[r²SCAN+rVV10] trigonal PdCsO6I (space group P312), neutral Cs interstitial (Cs_i), periodic cell with 27 atoms: calculated width of the largest electronic gap close to E_F = 1.752 eV, calculated energy gap between occupied and unoccupied states = 0.000 eV
[PBEsol] layered lithium niobite: calculated width of the largest electronic gap close to E_F = 1.666 eV, calculated energy gap between occupied and unoccupied states = 1.666 eV
[PBEsol] tetragonal PdCa2H4 (space group I4/mmm), Rh dopant on a Pd site (Rh_Pd), 1 out of 5: calculated width of the largest electronic gap close to E_F = 0.230 eV
[LDA] rhombohedral GeSb2Te4 (GST-124) (space group R3m), Li dopant on a Ge site (Li_Ge), 1 out of 4: calculated width of the largest electronic gap close to E_F = 0.305 eV, calculated energy gap between occupied and unoccupied states = 0.000 eV
[LDA] B6P2AsSb3 (space group P3m1), neutral P-on-As antisite, 48-atom cell: calculated width of the largest electronic gap close to E_F = 0.441 eV, calculated energy gap between occupied and unoccupied states = 0.441 eV
[HISS] Sn4TiSe10, atomically thin sheet: calculated width of the largest electronic gap close to E_F = 1.049 eV, calculated energy gap between occupied and unoccupied states = 1.049 eV
[r²SCAN] tetragonal CuBa2Si2O7 (space group P-42_1m): calculated width of the largest electronic gap close to E_F = 2.204 eV, calculated energy gap between occupied and unoccupied states = 1.278 eV
[r²SCAN] monoclinic Ba2GeAs2 (space group P2_1/c): calculated width of the largest electronic gap close to E_F = 0.678 eV, calculated energy gap between occupied and unoccupied states = 0.678 eV